[r2SCAN] MgBe2Se3 (space group Cc): hole polaron binding energy (Fröhlich model) = 53 meV, electron polaron binding energy (Fröhlich model) = 35 meV
[r2SCAN] 3R-MoSeS (space group R3m): hole polaron binding energy (Fröhlich model) = 1 meV, electron polaron binding energy (Fröhlich model) = 1 meV
[r2SCAN] orthorhombic Ag₂GeS₃ (space group Cmc2₁): hole polaron binding energy (Fröhlich model) = 27 meV, electron polaron binding energy (Fröhlich model) = 12 meV
[r2SCAN] orthorhombic ordered Hf₀.₅Zr₀.₅O₂ (space group Cmmm): hole polaron binding energy (Fröhlich model) = 278 meV, electron polaron binding energy (Fröhlich model) = 218 meV
[r2SCAN] polar orthorhombic ZrO₂: hole polaron binding energy (Fröhlich model) = 257 meV, electron polaron binding energy (Fröhlich model) = 317 meV
[r2SCAN] Cu2CdGeTeS3 (space group Cm): hole polaron binding energy (Fröhlich model) = 13 meV, electron polaron binding energy (Fröhlich model) = 5 meV
[r2SCAN] hexagonal Al₅C₃N (space group P6₃/mmc): hole polaron binding energy (Fröhlich model) = 174 meV, electron polaron binding energy (Fröhlich model) = 64 meV
[r2SCAN] zircon-type LuVO₄ (space group I4₁/amd): hole polaron binding energy (Fröhlich model) = 328 meV, electron polaron binding energy (Fröhlich model) = 166 meV
[r2SCAN] orthorhombic Y₂HfS₅ (space group Pnma): hole polaron binding energy (Fröhlich model) = 40 meV, electron polaron binding energy (Fröhlich model) = 43 meV
[r2SCAN] rhombohedral In₆WO₁₂ (space group R-3): hole polaron binding energy (Fröhlich model) = 539 meV, electron polaron binding energy (Fröhlich model) = 85 meV
[r2SCAN] BaSi7P10 (space group P1): hole polaron binding energy (Fröhlich model) = 22 meV, electron polaron binding energy (Fröhlich model) = 11 meV
[r2SCAN] rhombohedral Li₇TaO₆ (space group R3): hole polaron binding energy (Fröhlich model) = 362 meV, electron polaron binding energy (Fröhlich model) = 511 meV
[r2SCAN] monoclinic ordered Ga₀.₂₅Al₀.₇₅N (space group Cm): hole polaron binding energy (Fröhlich model) = 174 meV, electron polaron binding energy (Fröhlich model) = 69 meV
[r2SCAN] ordered inverse spinel Zn₂SnO₄ (space group P4₁22): hole polaron binding energy (Fröhlich model) = 272 meV, electron polaron binding energy (Fröhlich model) = 72 meV
[r2SCAN] Cu2ZnSiTe2S2 (space group C2): hole polaron binding energy (Fröhlich model) = 16 meV, electron polaron binding energy (Fröhlich model) = 7 meV
[r2SCAN] trigonal AgInP₂Se₆ (space group P-31c): hole polaron binding energy (Fröhlich model) = 29 meV, electron polaron binding energy (Fröhlich model) = 11 meV